We ran r2SCAN on La₂NiIr₄Sn₃ (P4̄m2) and found that its E_form is -0.55 eV atom⁻¹.

We ran r²SCAN+rVV10 shifted to the HSE06 gap on Tl₂InNpI₆ (R3) and found that its photon energy at which the direct absorption coefficient reaches 1 μm⁻¹ is 3.25 eV, its theoretical energy difference ΔE (absorption onset minus band gap) is 0.43 eV, its photon energy at which the direct absorption coefficient reaches 10 μm⁻¹ is 3.89 eV, its optical absorption coefficient for vertical transitions at a wavelength of 589 nm is 0.00 per μm and its ideal solar conversion efficiency of a 0.5 micron thick PV cell without phonon-assisted absorption is 1.4 %.

We ran r²SCAN+rVV10 on C₁₀H₆Br₂O (P2₁2₁2₁) and found that its V/N is 11.8 Å3/atom.

We ran r2SCAN on SrCa2S3 (Immm) and found that its hole effective mass along [010] is 0.79 m₀, its hole effective mass along [100] is 0.97 m₀ and its hole effective mass along the c axis is 0.98 m₀.

We ran r2SCAN on Ti₃TaC₄ (Cmmm) and found that its ρλ along the worst axis is 12.7 ×10⁻¹⁶ Ω m².

We ran r2SCAN on HfRhAl (P-62m) and found that its incompressibility is 167 GPa.

When Rh₆AuZn₅ (Immm) is calculated with r2SCAN, the Fermi-level DOS including spin-orbit effects is 0.77 per eV per atom.

When magnesium sulfite (R3̄) is calculated with r2SCAN, the electron DOS mass m_de is 11 m₀, the effective conduction band density of states (300 K) is 9.4e+20 cm⁻³, the E_CB2 − E_CB1 is 0.38 eV, the effective mass of holes is 5.7 m₀, the m*_DOS,h is 10 m₀ and the effective valence band density of states (300 K) is 8.1e+20 cm⁻³.

When AgPdPtO4 (Imma) is calculated with r2SCAN, the shortest Pt–O bond length is 2.02 Å, the shortest Pd–O bond length is 2.05 Å and the shortest Ag–O bond length is 2.26 Å.

When Rb₄K₃O₂I₃ (Immm) is calculated with r²SCAN+rVV10 shifted to the HSE06 gap, the zero-frequency electronic refractive index is 1.71, the electronic contribution to the dielectric constant is 2.94, the index of refraction n for 589 nm light is 1.79, the static electronic birefringence is 0.025, the optical birefringence at 589 nm is 0.053 and the photon energy at which the direct absorption coefficient reaches 1 μm⁻¹ is 2.43 eV.

When RbZn(SO4)Cl (P21/c) is calculated with r2SCAN, the energy separation between the two highest valence bands is 0.00 eV.

We ran r²SCAN+U on Ba₃NiGe₂O₈ (P3̄m1) and found that its asymptotic Curie temperature is -15 K.

When La2Pt4GaSi3 (P-4m2) is calculated with r2SCAN, the interband imaginary permittivity ε″ at 0.5 eV is 68, the interband imaginary permittivity ε″ at 0.75 eV is 45, the interband imaginary permittivity ε″ at 1 eV is 31, the interband imaginary permittivity ε″ at 1.25 eV is 25, the interband imaginary permittivity ε″ at 1.5 eV is 16 and the interband imaginary permittivity ε″ at 2 eV is 12.

We ran HSE06 on K₂PuAs₂O₆ (C2/m) and found that its theoretical E_g is 2.84 eV.

We ran r²SCAN+rVV10 on K₃TiCl₇ (Cm) and found that its energy separation between the two highest valence bands is 0.08 eV.

When C₁₂H₉BrCl₃NO (P1̄) is calculated with r²SCAN+rVV10, the electron occupation of the 2p subshell per carbon atom is 2.7, the C 2p-band center vs. VBM (occupied states) is -5.08 eV, the electron occupation of the 1s subshell per hydrogen atom is 0.6, the H 1s-band center vs. VBM (occupied states) is -6.40 eV, the electron occupation of the 2p subshell per oxygen atom is 4.7 and the O 2p-band center vs. VBM (occupied states) is -5.00 eV.

We ran r2SCAN on BaAlNbO5 (C2/c) and found that its m_e* (3° from [001]) is 0.69 m₀, its effective electron mass at 3° to the a* axis is 11 m₀ and its electron effective mass along the b axis is 23 m₀.

When C₁₆H₁₀F₂N₂ (P2₁/c) is calculated with r²SCAN+rVV10 shifted to the HSE06 gap, the photon energy at which the direct absorption coefficient reaches 1 μm⁻¹ is 3.66 eV, the theoretical energy difference ΔE (absorption onset minus band gap) is 0.39 eV, the photon energy at which the direct absorption coefficient reaches 10 μm⁻¹ is 3.66 eV, the optical absorption coefficient for vertical transitions at a wavelength of 589 nm is 0.00 per μm and the ideal solar conversion efficiency of a 0.5 micron thick PV cell without phonon-assisted absorption is 0.6 %.

We ran r²SCAN+U+rVV10 shifted to the HSE06 gap on KCuMnCl₆ (C2) and found that its theoretical energy difference ΔE (absorption onset minus band gap) is 0.08 eV, its photon energy at which the direct absorption coefficient reaches 10 μm⁻¹ is 2.18 eV, its optical absorption coefficient for vertical transitions at a wavelength of 589 nm is 0.00 per μm and its ideal solar conversion efficiency of a 0.5 micron thick PV cell without phonon-assisted absorption is 17.0 %.

We ran r2SCAN on Y2Mg3Cu4 (C2/m) and found that its ρλ along the worst axis is 19.6 ×10⁻¹⁶ Ω m².

When Co₂NbS₃ (P2₁/m) is calculated with HSE06, the theoretical smallest direct gap is 0.28 eV.

When RbUNbO₆ (Imma) is calculated with r²SCAN + SOC, the E_g (r2SCAN+SOC) is 1.71 eV.

We ran r2SCAN on Pu₂Pt₄GaSi₃ (P4̄m2) and found that its partial DOS of Pu 6d states at E_F per eV and Pu atom is 0.56, its partial DOS of Pu 5f states at E_F per eV and Pu atom is 1.36, its partial DOS of Pt 5d states at E_F per eV and Pt atom is 0.33, its partial DOS of Ga 4s states at E_F per eV and Ga atom is 0.033, its partial DOS of Ga 4p states at E_F per eV and Ga atom is 0.42 and its partial DOS of Si 3p states at E_F per eV and Si atom is 0.33.

We ran r²SCAN shifted to the HSE06 gap + SOC on Ba₂SiPo₂S₂ (P2₁/m) and found that its theoretical energy difference ΔE (absorption onset minus band gap) is 0.42 eV, its photon energy at which the direct absorption coefficient reaches 10 μm⁻¹ is 2.23 eV, its optical absorption coefficient for vertical transitions at a wavelength of 589 nm is 5.5 per μm and its ideal solar conversion efficiency of a 0.5 micron thick PV cell without phonon-assisted absorption is 21.0 %.

We ran r2SCAN on Y₄SnCBi (Cmcm) (remark: metallic, and in good metals electrons carry most of the heat) and found that its B/G ratio is 1.73, its speed of longitudinal sound waves is 4.43 km/s, its shear wave velocity is 2.53 km/s, its Debye velocity is 2.81 km/s, its Debye temperature is 281 K and its minimum lattice thermal conductivity is 0.59 W/m·K.

When C₈H₁₄CaN₄O₈S₂ (P1̄) is calculated with r²SCAN+rVV10 shifted to the HSE06 gap, the photon energy at which the direct absorption coefficient reaches 1 μm⁻¹ is 4.17 eV, the theoretical energy difference ΔE (absorption onset minus band gap) is 0.05 eV, the photon energy at which the direct absorption coefficient reaches 10 μm⁻¹ is 4.19 eV, the optical absorption coefficient for vertical transitions at a wavelength of 589 nm is 0.00 per μm and the ideal solar conversion efficiency of a 0.5 micron thick PV cell without phonon-assisted absorption is 0.0 %.

When Ba₂Ir₃SbO₁₂ (C2) is calculated with r2SCAN, the average Bader charge of Ba is 1.70 e, the average Bader charge of Ir is 2.12 e, the average Bader charge of Sb is 3.04 e and the average Bader charge of O is -1.07 e.

When MoPd₁₂Sn₃ (P4/mmm) is calculated with r2SCAN, the C11 is 248 GPa, the C12 is 143 GPa, the C13 is 140 GPa, the C33 is 243 GPa, the C44 is 78.3 GPa and the C66 is 82.9 GPa.

When Bi₃TiO₇ (C222₁) is calculated with r2SCAN, the bulk modulus B is 122 GPa.

We ran r2SCAN on Ni2GaGe (P21) and found that its E_form is -0.27 eV atom⁻¹.

We ran r2SCAN on U₂PN₂ (P3̄m1) and found that its ε_1 at 633 nm is 15 and its imaginary part of the dielectric function at 633 nm is 6.1.

When KNaSnS₂ (C2/m) is calculated with r²SCAN+rVV10, the electron effective mass along the b axis is 0.28 m₀, the m_e* (14° from [001]) is 1.4 m₀ and the effective electron mass at 14° to the a* axis is 2.5 m₀.